At the transition-state theory on r2SCAN+rVV10 (no better than guessing on published processes) level, the initial uptake of tricarbonyl(trimethylenemethane)ruthenium after the inhibitor acetylacetone (enol) (100 Pa; a layer with a one-molecule gap in each cell wherever it stays) on bare Ru(0001) vs. a-TiO₂ (4.1 OH/nm²) (p_precursor = 10 Pa) (remark: this method missed its lab check on sticking probabilities; first steps on ideal surfaces, not a film's selectivity; one patch of a glass that a learned potential made; the limits are for a further step that takes 1 s or no time; this approach missed its lab check on selectivity; uptake on Ru(0001) is rough) shows a lower limit of log10 of the uptake-rate ratio Ru(0001)/TiO₂ at 150 °C of 9.5 and an upper limit of log10 of the uptake rate on Ru(0001) over that on TiO₂ at 150 °C of 13.3.